DFT results

scandium tungsten nitride ScWN$_{3}$ [No. 26] by PET-MAD-S 1.6 (machine-learned potential) → formation energy -1.09 eV per atom
NbTi$_{2}$C$_{2}$N [No. 156] by GGA-PBEsol → formation energy -1.12 eV per atom
Zr$_{4}$RhCu intermetallic [No. 65] by rev-vdW-DF2 → formation energy -0.37 eV per atom
Cs$_{2}$ZrCl$_{4}$Br$_{2}$ [No. 12] by vdW-DF2 → formation energy -2.21 eV per atom
Ga2Al4P3As3 [P-4m2] by r²SCAN → formation energy -0.61 eV per atom
nickel vanadium telluride NiV$_{2}$Te$_{4}$ [No. 12] by HSE → formation energy -0.34 eV per atom
LaNi$_{3}$Cu$_{2}$ intermetallic [No. 191] by r²SCAN → formation energy -0.22 eV per atom [observed: formation enthalpy = -128.3 kJ/mol (298 K)]
PtAl$_{3}$ intermetallic [No. 221] by AM05+SOC → formation energy -0.45 eV per atom